DFT results

the gas-phase DI channel e⁻ + SnBr2 → 2e⁻ + SnBr⁺ + Br was studied in ωB97M-V//ωB97X-D3(BJ) (remark: not checked against measurements), where its thermodynamic threshold (T = 0 K) equals 10.34 eV. the gas-phase electron-impact dissociative ionization AsBr2 + e⁻ → Br⁺ + AsBr + 2e⁻ was studied in ωB97M-V//ωB97X-D3(BJ) (remark: not checked against measurements), where its thermodynamic threshold (T = 0 K) equals 14.23 eV. the gas-phase dissociative ionization e⁻ + Zr(SiCl3)Cl3 → Zr(SiCl3)Cl2⁺ (rearranged) + Cl + 2 e⁻ was studied in r2SCAN-D4//ωB97X-D3(BJ) (remark: not checked against measurements), where its thermodynamic threshold (T = 0 K) equals 11.49 eV. Within ωB97M-V//ωB97X-D3(BJ), the gas-phase dissociative ionization e⁻ + SnMe3Et → SnMe2Et⁺ + CH3 + 2 e⁻ (remark: not checked against measurements) is found to have a thermodynamic threshold (T = 0 K) of 9.22 eV.